Computed values

Q: What does r²SCAN give for an O atom (bonded to 2 Ga and 1 Zn; 2.80 Å from the defect) at an O vacancy holding two H (charge +2; as one H on metal and a hydroxyl; the missing O was bonded to 2 In and 1 Zn; nearest metals In at 2.0 Å, Zn at 2.5 Å, Zn at 2.8 Å, Zn at 3.7 Å and Ga at 4.0 Å) in reduced-density amorphous InGaZnO4 (ρ = 4.75 g cm⁻³) (remark: such values missed their lab check; a learned potential made the glass; includes a lasting rearrangement of the glass)?
A: The quadrupole coupling C_Q of ¹⁷O is 4.04 MHz and the field-gradient asymmetry η is 0.76.

Q: What does LAK on r2SCAN geometries give for an O atom (bonded to 3 In; 2.88 Å from the defect) at an O vacancy (charge 0; the missing O was bonded to 2 In, 1 Ga and 1 Zn; nearest metals Ga at 1.5 Å, In at 1.9 Å, Zn at 2.0 Å, In at 2.6 Å and Ga at 3.0 Å) in amorphous In-Ga-Zn-O (In:Ga:Zn = 3:1:2) (remark: such values missed their lab check; a learned potential made the glass)?
A: The quadrupole coupling C_Q of ¹⁷O is 3.23 MHz.

Task: estimate the LAK on r2SCAN geometries result for an O atom (bonded to 2 In and 1 Zn at 1.95 to 2.16 Å) in amorphous In-Ga-Zn oxide (In:Ga:Zn = 2:1:1) (defect-free, quenched sample 3) (remark: such values missed their lab check; a learned potential made the glass).
Answer: quadrupole coupling C_Q of ¹⁷O 1.99 MHz

Q: What does r²SCAN give for an O atom (bonded to 2 In and 1 Ga; 2.76 Å from the defect) at an O vacancy holding two H (charge +2; as one H on metal and a hydroxyl; the missing O was bonded to 1 In and 2 Ga; nearest metals Ga at 1.8 Å, Ga at 1.9 Å, In at 2.4 Å, Ga at 3.4 Å and In at 3.8 Å) in a-In-Ga-O (cation ratio In:Ga = 1:1) (remark: such values missed their lab check; a learned potential made the glass)?
A: The quadrupole coupling C_Q of ¹⁷O is 3.59 MHz and the field-gradient asymmetry η is 0.53.